Relaxed structures from a DFT study of a neutral N atom on Si's site in clean Si(001)-2×1, with its top layer of Ge

They can include metastable forms and reference structures, such as a clean host or a free molecule. Learned potentials proposed many of the starting structures, and made any amorphous part.

A slab (Ge16H32NSi207, net moment 1 μB), relaxed in r2SCAN+rVV10 with the first 64 atoms held:
256
Lattice="15.3748 0 0 0 15.3748 0 0 0 32.5" pbc="T T F"
H 1.133 1.922 6
H 2.711 1.922 6
H 4.977 1.922 6
H 6.554 1.922 6
H 8.82 1.922 6
H 10.398 1.922 6
H 12.664 1.922 6
H 14.242 1.922 6
H 1.133 5.766 6
H 2.711 5.766 6
H 4.977 5.766 6
H 6.554 5.766 6
H 8.82 5.766 6
H 10.398 5.766 6
H 12.664 5.766 6
H 14.242 5.766 6
H 1.133 9.609 6
H 2.711 9.609 6
H 4.977 9.609 6
H 6.554 9.609 6
H 8.82 9.609 6
H 10.398 9.609 6
H 12.664 9.609 6
H 14.242 9.609 6
H 1.133 13.453 6
H 2.711 13.453 6
H 4.977 13.453 6
H 6.554 13.453 6
H 8.82 13.453 6
H 10.398 13.453 6
H 12.664 13.453 6
H 14.242 13.453 6
Si 0 1.922 6.968
Si 3.844 1.922 6.968
Si 7.687 1.922 6.968
Si 11.531 1.922 6.968
Si 0 5.766 6.968
Si 3.844 5.766 6.968
Si 7.687 5.766 6.968
Si 11.531 5.766 6.968
Si 0 9.609 6.968
Si 3.844 9.609 6.968
Si 7.687 9.609 6.968
Si 11.531 9.609 6.968
Si 0 13.453 6.968
Si 3.844 13.453 6.968
Si 7.687 13.453 6.968
Si 11.531 13.453 6.968
Si 0 0 8.327
Si 3.844 0 8.327
Si 7.687 0 8.327
Si 11.531 0 8.327
Si 0 3.844 8.327
Si 3.844 3.844 8.327
Si 7.687 3.844 8.327
Si 11.531 3.844 8.327
Si 0 7.687 8.327
Si 3.844 7.687 8.327
Si 7.687 7.687 8.327
Si 11.531 7.687 8.327
Si 0 11.531 8.327
Si 3.844 11.531 8.327
Si 7.687 11.531 8.327
Si 11.531 11.531 8.327
Si 1.92 -0.001 9.682
Si 5.766 -0.001 9.687
Si 9.61 -0.001 9.682
Si 13.454 0 9.687
Si 1.921 3.844 9.681
Si 5.765 3.844 9.687
Si 9.61 3.844 9.681
Si 13.453 3.844 9.686
Si 1.921 7.687 9.682
Si 5.765 7.688 9.687
Si 9.61 7.687 9.681
Si 13.453 7.687 9.686
Si 1.92 11.532 9.682
Si 5.765 11.532 9.687
Si 9.61 11.532 9.682
Si 13.454 11.532 9.687
Si 1.92 1.922 11.036
Si 5.765 1.921 11.047
Si 9.611 1.922 11.036
Si 13.454 1.922 11.046
Si 1.92 5.766 11.038
Si 5.765 5.766 11.048
Si 9.611 5.766 11.037
Si 13.454 5.766 11.047
Si 1.92 9.609 11.037
Si 5.765 9.61 11.047
Si 9.611 9.61 11.037
Si 13.454 9.609 11.046
Si 1.916 13.452 11.041
Si 5.765 13.453 11.049
Si 9.612 13.453 11.039
Si 13.457 13.453 11.049
Si 0.005 1.922 12.402
Si 3.835 1.922 12.398
Si 7.695 1.92 12.398
Si 11.528 1.923 12.399
Si 0.005 5.766 12.405
Si 3.836 5.766 12.4
Si 7.695 5.766 12.4
Si 11.528 5.766 12.401
Si 0.004 9.608 12.402
Si 3.835 9.611 12.399
Si 7.695 9.609 12.399
Si 11.528 9.609 12.399
Si 0.003 13.452 12.415
Si 3.833 13.453 12.399
Si 7.695 13.453 12.401
Si 11.532 13.453 12.402
Si 0.003 0.007 13.77
Si 3.825 0 13.756
Si 7.696 0.001 13.759
Si 11.526 0.002 13.758
Si 0.011 3.842 13.763
Si 3.834 3.843 13.757
Si 7.702 3.842 13.756
Si 11.529 3.844 13.759
Si 0.005 7.688 13.764
Si 3.828 7.689 13.758
Si 7.695 7.688 13.758
Si 11.522 7.688 13.759
Si 0.007 11.523 13.77
Si 3.832 11.532 13.759
Si 7.703 11.53 13.759
Si 11.533 11.53 13.76
Si 1.917 0.007 15.145
Si 13.446 0.01 15.114
Si 1.924 3.843 15.141
Si 5.768 3.84 15.09
Si 9.617 3.842 15.133
Si 13.457 3.843 15.106
Si 1.918 7.69 15.141
Si 5.76 7.69 15.092
Si 9.609 7.689 15.134
Si 13.448 7.688 15.106
Si 1.923 11.526 15.144
Si 5.767 11.532 15.09
Si 9.622 11.532 15.133
Si 13.453 11.52 15.118
Si 5.756 15.373 15.089
Si 9.614 15.373 15.132
Si 5.759 1.918 16.438
Si 5.764 5.764 16.434
Si 5.764 9.613 16.442
Si 5.762 13.453 16.438
Si 1.925 1.93 16.52
Si 9.62 1.918 16.497
Si 13.447 1.933 16.475
Si 1.922 5.767 16.505
Si 9.612 5.765 16.497
Si 13.454 5.766 16.455
Si 1.928 9.605 16.519
Si 9.619 9.612 16.499
Si 13.447 9.595 16.479
Si 1.909 13.454 16.502
Si 9.617 13.452 16.5
Si 13.45 13.454 16.454
Si 3.882 1.934 17.849
Si 7.662 1.902 17.804
Si 3.877 5.768 17.827
Si 7.657 5.763 17.815
Si 11.558 5.763 17.837
Si 15.349 5.769 17.841
Si 3.885 9.603 17.848
Si 7.666 9.626 17.813
Si 7.661 13.449 17.817
Si 3.862 13.45 17.816
Si 11.562 13.453 17.843
Si 15.337 13.458 17.845
Si 11.547 1.934 17.866
Si 15.348 1.931 17.855
Si 11.546 9.592 17.869
Si 15.353 9.606 17.855
Si 7.624 3.821 19.145
Si 7.668 7.7 19.15
Si 11.59 -0.001 19.209
Si 15.333 0.005 19.209
Si 3.889 3.868 19.209
Si 11.535 3.869 19.228
Si 15.32 3.859 19.212
Si 3.936 7.67 19.204
Si 11.575 7.653 19.23
Si 15.37 7.679 19.214
Si 3.868 11.54 19.186
Si 7.626 11.538 19.183
Si 11.554 11.533 19.205
Si 15.304 11.535 19.206
Si 3.894 15.365 19.176
Si 7.66 15.364 19.175
Si 1.939 0.004 20.456
Si 1.919 3.867 20.476
Si 9.535 3.851 20.476
Si 9.588 7.647 20.484
Si 1.981 7.682 20.477
Si 1.9 11.54 20.457
Si 9.582 11.523 20.462
Si 9.619 15.353 20.46
Si 5.791 3.852 20.634
Si 13.427 3.852 20.649
Si 5.84 7.692 20.635
Si 13.483 7.689 20.643
Si 5.741 11.541 20.623
Si 5.778 15.35 20.603
Si 13.463 0.01 20.671
Si 13.422 11.535 20.658
Si 1.919 1.929 21.79
Si 9.583 1.909 21.781
Si 2.051 5.774 21.845
Si 1.934 9.618 21.796
Si 9.551 9.59 21.773
Si 9.59 13.44 21.816
Si 1.915 13.46 21.802
Si 9.301 5.742 21.862
Si 5.74 1.893 21.964
Si 6.11 5.769 22.025
Si 13.466 5.776 22.029
Si 5.79 9.629 22.003
Si 13.462 9.6 22.043
Si 5.763 13.454 22.026
Si 13.44 1.947 22.063
Si 13.437 13.456 22.061
N 7.764 5.758 22.824
Si 7.701 2.099 23.227
Si 11.377 5.853 23.234
Si 11.415 9.557 23.247
Si 3.772 1.797 23.265
Si 11.406 1.831 23.299
Si 0.089 2.061 23.305
Si 0.132 5.643 23.315
Si 4.015 5.898 23.326
Si 3.798 9.497 23.272
Si 7.765 9.554 23.271
Si 0.098 9.725 23.307
Si 0.073 13.322 23.312
Si 7.748 13.332 23.318
Si 3.766 13.593 23.292
Si 11.43 13.601 23.328
Ge 0.942 0.001 24.108
Ge 8.588 0.073 24.118
Ge 3.016 3.883 24.089
Ge 10.482 3.887 24.095
Ge 1 7.683 24.119
Ge 2.924 11.535 24.104
Ge 10.514 11.564 24.126
Ge 7.939 4.319 24.435
Ge 7.914 7.332 24.448
Ge 10.488 7.681 24.46
Ge 3.326 0.018 24.9
Ge 10.971 0.045 24.909
Ge 0.623 3.85 24.91
Ge 3.404 7.704 24.89
Ge 8.146 11.437 24.878
Ge 0.544 11.524 24.914

A slab (Ge16H32NSi207, net moment 1 μB), relaxed in r2SCAN+rVV10 with the first 64 atoms held:
256
Lattice="15.3748 0 0 0 15.3748 0 0 0 32.5" pbc="T T F"
H 1.133 1.922 6
H 2.711 1.922 6
H 4.977 1.922 6
H 6.554 1.922 6
H 8.82 1.922 6
H 10.398 1.922 6
H 12.664 1.922 6
H 14.242 1.922 6
H 1.133 5.766 6
H 2.711 5.766 6
H 4.977 5.766 6
H 6.554 5.766 6
H 8.82 5.766 6
H 10.398 5.766 6
H 12.664 5.766 6
H 14.242 5.766 6
H 1.133 9.609 6
H 2.711 9.609 6
H 4.977 9.609 6
H 6.554 9.609 6
H 8.82 9.609 6
H 10.398 9.609 6
H 12.664 9.609 6
H 14.242 9.609 6
H 1.133 13.453 6
H 2.711 13.453 6
H 4.977 13.453 6
H 6.554 13.453 6
H 8.82 13.453 6
H 10.398 13.453 6
H 12.664 13.453 6
H 14.242 13.453 6
Si 0 1.922 6.968
Si 3.844 1.922 6.968
Si 7.687 1.922 6.968
Si 11.531 1.922 6.968
Si 0 5.766 6.968
Si 3.844 5.766 6.968
Si 7.687 5.766 6.968
Si 11.531 5.766 6.968
Si 0 9.609 6.968
Si 3.844 9.609 6.968
Si 7.687 9.609 6.968
Si 11.531 9.609 6.968
Si 0 13.453 6.968
Si 3.844 13.453 6.968
Si 7.687 13.453 6.968
Si 11.531 13.453 6.968
Si 0 0 8.327
Si 3.844 0 8.327
Si 7.687 0 8.327
Si 11.531 0 8.327
Si 0 3.844 8.327
Si 3.844 3.844 8.327
Si 7.687 3.844 8.327
Si 11.531 3.844 8.327
Si 0 7.687 8.327
Si 3.844 7.687 8.327
Si 7.687 7.687 8.327
Si 11.531 7.687 8.327
Si 0 11.531 8.327
Si 3.844 11.531 8.327
Si 7.687 11.531 8.327
Si 11.531 11.531 8.327
Si 5.766 -0.001 9.686
Si 9.61 -0.002 9.681
Si 13.453 -0.001 9.686
Si 1.922 3.842 9.684
Si 5.766 3.843 9.686
Si 9.609 3.843 9.681
Si 13.453 3.843 9.686
Si 1.922 7.689 9.684
Si 5.766 7.688 9.686
Si 9.61 7.688 9.681
Si 13.453 7.688 9.686
Si 1.922 11.536 9.685
Si 5.766 11.532 9.686
Si 9.609 11.533 9.681
Si 13.452 11.532 9.686
Si 1.922 15.37 9.685
Si 1.922 1.917 11.039
Si 5.767 1.921 11.045
Si 9.609 1.92 11.036
Si 13.452 1.92 11.045
Si 1.922 5.766 11.039
Si 5.766 5.766 11.045
Si 9.609 5.766 11.035
Si 13.452 5.766 11.045
Si 1.922 9.614 11.039
Si 5.767 9.611 11.045
Si 9.609 9.611 11.036
Si 13.451 9.611 11.045
Si 5.768 13.453 11.047
Si 9.609 13.453 11.04
Si 13.451 13.453 11.047
Si 1.922 13.453 11.053
Si 0.003 1.915 12.399
Si 3.841 1.918 12.399
Si 7.694 1.919 12.399
Si 11.525 1.92 12.399
Si 0.003 5.765 12.4
Si 3.841 5.766 12.4
Si 7.693 5.766 12.398
Si 11.525 5.766 12.398
Si 0.003 9.613 12.399
Si 3.841 9.616 12.399
Si 7.694 9.612 12.399
Si 11.524 9.612 12.399
Si 3.849 13.455 12.411
Si 7.693 13.453 12.404
Si 11.526 13.452 12.404
Si 15.369 13.451 12.411
Si 3.848 0.004 13.77
Si 7.695 0.001 13.764
Si 11.518 0 13.762
Si 15.368 0 13.77
Si 0.01 3.838 13.753
Si 3.841 3.839 13.753
Si 7.701 3.842 13.754
Si 11.525 3.842 13.755
Si 0.003 7.692 13.754
Si 3.834 7.693 13.753
Si 7.693 7.689 13.754
Si 11.517 7.689 13.754
Si 3.85 11.531 13.769
Si 7.7 11.53 13.763
Si 11.523 11.53 13.764
Si 15.37 11.527 13.77
Si 5.779 0.013 15.125
Si 13.434 0.003 15.12
Si 1.926 3.839 15.123
Si 5.773 3.84 15.094
Si 9.614 3.842 15.131
Si 13.456 3.836 15.094
Si 1.918 7.692 15.123
Si 5.763 7.696 15.094
Si 9.605 7.689 15.131
Si 13.446 7.692 15.094
Si 1.923 11.538 15.125
Si 5.784 11.528 15.12
Si 9.612 11.533 15.141
Si 13.439 11.518 15.125
Si 1.921 15.368 15.125
Si 9.606 15.372 15.141
Si 5.758 5.767 16.428
Si 13.461 5.764 16.428
Si 1.926 1.913 16.483
Si 5.794 1.943 16.482
Si 9.613 1.923 16.502
Si 13.435 1.932 16.473
Si 1.922 5.766 16.479
Si 9.61 5.766 16.492
Si 1.918 9.619 16.483
Si 5.783 9.599 16.472
Si 9.606 9.608 16.502
Si 13.425 9.588 16.481
Si 13.436 13.449 16.468
Si 1.922 13.453 16.498
Si 5.782 13.457 16.467
Si 9.609 13.453 16.513
Si 3.869 1.918 17.822
Si 15.357 1.908 17.817
Si 3.866 5.769 17.811
Si 7.648 5.768 17.807
Si 11.571 5.763 17.807
Si 15.353 5.762 17.811
Si 3.861 9.623 17.817
Si 15.35 9.613 17.822
Si 3.872 13.454 17.829
Si 15.346 13.452 17.829
Si 11.531 1.932 17.867
Si 7.703 1.952 17.879
Si 7.688 9.599 17.866
Si 11.515 9.579 17.879
Si 11.542 13.446 17.864
Si 7.676 13.46 17.863
Si 3.911 -0.001 19.185
Si 7.69 0.019 19.223
Si 11.583 0.003 19.218
Si 3.858 3.845 19.162
Si 15.335 3.832 19.156
Si 7.673 3.904 19.234
Si 11.538 3.885 19.209
Si 7.681 7.647 19.209
Si 11.546 7.627 19.234
Si 3.884 7.699 19.156
Si 15.361 7.687 19.162
Si 3.868 11.536 19.189
Si 7.635 11.528 19.217
Si 11.529 11.512 19.223
Si 15.307 11.532 19.184
Si 15.351 15.37 19.189
Si 1.902 3.849 20.449
Si 1.942 7.683 20.449
Si 1.895 11.535 20.45
Si 9.647 0.063 20.521
Si 9.571 11.468 20.52
Si 1.948 15.372 20.45
Si 5.791 0.001 20.632
Si 5.731 3.831 20.587
Si 13.453 3.825 20.576
Si 9.622 4.114 20.574
Si 9.597 7.418 20.574
Si 5.766 7.706 20.576
Si 13.488 7.7 20.587
Si 5.737 11.537 20.641
Si 13.427 11.53 20.632
Si 13.481 15.368 20.641
N 9.609 5.766 21.545
Si 1.92 1.923 21.781
Si 9.605 2.079 21.84
Si 1.922 5.766 21.802
Si 9.614 9.452 21.84
Si 1.924 9.609 21.781
Si 1.922 13.453 21.796
Si 9.609 13.452 21.826
Si 5.839 5.772 21.902
Si 13.38 5.759 21.901
Si 5.75 1.926 22.006
Si 13.456 1.931 22.009
Si 5.763 9.6 22.009
Si 13.469 9.605 22.005
Si 13.449 13.445 22.035
Si 5.769 13.461 22.034
Si 8.076 5.715 22.812
Si 11.144 5.816 22.813
Si 3.76 1.796 23.281
Si 11.483 1.779 23.317
Si 0.079 2.053 23.278
Si 7.731 2.082 23.278
Si 0 5.64 23.273
Si 3.844 5.891 23.273
Si 3.765 9.478 23.278
Si 11.488 9.451 23.278
Si 0.084 9.735 23.28
Si 7.735 9.752 23.318
Si 0.076 13.318 23.295
Si 7.764 13.355 23.31
Si 3.767 13.588 23.295
Si 11.454 13.551 23.31
Ge 10.546 3.833 23.959
Ge 8.674 7.699 23.957
Ge 0.931 0 24.097
Ge 8.604 0.049 24.101
Ge 2.93 3.863 24.078
Ge 0.914 7.668 24.077
Ge 2.914 11.531 24.097
Ge 10.614 11.483 24.102
Ge 8.183 4.086 24.626
Ge 11.037 7.446 24.626
Ge 3.31 0.009 24.901
Ge 0.536 3.856 24.878
Ge 3.308 7.675 24.878
Ge 0.534 11.521 24.901
Ge 8.243 11.539 24.885
Ge 10.975 15.367 24.884
